Computed values

Be₂KBO₃F₂ [R32, rhombohedral], started as C2
functional: PBE+D3
energy relative to the R32 structure: 0.000 meV/atom

ilmenite-type ZnSnO3 [R-3]
functional: PW91
remark: doubtful: it includes the strain energy of another functional's geometry
energy relative to the R32 structure: -5.67 meV/atom

YAP (yttrium orthoaluminate)
functional: r2SCAN
remark: doubtful: it includes the strain energy of another functional's geometry
energy relative to the R32 structure: -269.8 meV/atom